[r2SCAN+D3(BJ)] TaWS4 (space group P-6m2), Bi substituting for Ta, 1 in 4: DOS near EF (about ±0.4 eV) = 0.201 states/eV per atom
[rev-vdW-DF2] PdPtSi2 (space group Pmn21, orthorhombic), (100) face, 8.8 Å thick: DOS near EF (about ±0.2 eV) = 0.399 states/eV per atom
[DFT (PBE)] SnNiLa2O6 (space group P21/c, monoclinic): net spin moment = 0.20 μB per atom
[revPBE] copper indium oxide (space group P3m1, trigonal), (11-20) face, 3.4 Å thick: calculated band gap = 0.69 eV
[vdW-DF] GeSb2Se4 (space group R3m, rhombohedral), neutral Sb-site vacancy (V_{Sb}) (site 1 of 2), 28-atom cell, μi = μi(pure element) (remark: doubtful: it includes the strain energy of another functional's geometry): E_f = 0.65 eV
[PW91] PbSr (space group Cmcm, orthorhombic): DOS near EF (about ±0.2 eV) = 0.438 states/eV per atom, average band velocity magnitude at EF = 4.937 10⁵ m/s
[CHGNet 0.3.0 (machine-learned potential)] NbTaMo2O8 (space group Cmm2, orthorhombic) (remark: doubtful: it relaxed to a cell whose proportions differ from the given one's by over 8%): bulk modulus B = 169 GPa
[DFT (r2SCAN)] ZrTi2CN2 (space group I4mm, tetragonal), (110) face, 8.7 Å thick: DOS near EF (about ±0.2 eV) = 0.262 states/eV per atom
[PET-OMAD-S (machine-learned potential)] NbTa5 (space group P2/m, monoclinic): formation enthalpy = 0.00 eV atom⁻¹
[LAK] Sn2GeSiO8 (space group C2, monoclinic), neutral Ge self-interstitial (Ge_{i}), 24-atom cell, μi = μi(pure element) (remark: doubtful: it includes the strain energy of another functional's geometry): E_f = 1.44 eV
[DFT (PBEsol)] beryllium fluoride (space group P6222, hexagonal), (10-11) face, 10.0 Å thick: electron affinity = 2.72 eV
[DFT (PBEsol)] hafnium disilicide (space group Fddd, orthorhombic), (100) face, 3.8 Å thick: calculated band gap = 0.00 eV [experiment: bulk HfSi2 (Cmcm): band gap 0 eV (metallic, no gap)]